formula & symmetry & case & functional & result \\
\hline
BaPbZr2O6 & Pmm2 & - & MACE-MPA-0 (machine-learned potential) & Hill shear modulus 64.73 GPa; E_VRH 167.8 GPa; VRH Poisson's ratio 0.296; longitudinal acoustic velocity (polycrystalline average) 5.758 km s⁻¹; aggregate shear-wave velocity VS 3.099 km s⁻¹; Debye temperature from elastic constants 414.5 K \\
La2Sn2O7 & Fd-3m & -4.5% biaxial strain in the (001) plane & PET-MAD-S 1.6+D3(BJ) (machine-learned potential) & strain energy Es 52.36 meV atom⁻¹; average in-plane stress (tensile positive) -14.05 GPa \\
Mg2CdZnO4 & P3m1 & +2% biaxial strain parallel to (11-20) & GW (G0W0 from PBE) & theoretical lowest direct band-gap energy E_dir 1.951 eV \\
CuH4CoO4 & P-1 & -0.8% strain applied along the [100] axis & rVV10 & magnetic moment 0.40 μ_B/atom \\